Calculated properties

Ti-doped monoclinic ZrO2 (P21/c) with 12.5% of cation sites substituted, clamped to the polar phase's (111) plane at 0% biaxial strain, in its own lowest orientation, one quasi-random Zr28Ti4O64 cell
functional: r2SCAN+rVV10
remark: the monoclinic phase is strongly distorted
mean biaxial stress (tension positive): 2.2 GPa